First-principles data

Ni₅CuGa₄ [P4/mmm] / N12 / mean density of states in a window of roughly ±0.2 eV centred on EF: 0.454 states/eV per atom
Ba₃SrNi₂P₂O₁₂ [P-4m2] / DFT-PBEsol / E_form: -2.0 eV per atom
BiZnPTe [R-3m] / HSE06+D3 / volume: 26 Å³/atom
PbCdF₄ [P4/mmm], at 20 GPa / DFT-r2SCAN / direction-averaged hole mass mh (harmonic mean): 2.088 m₀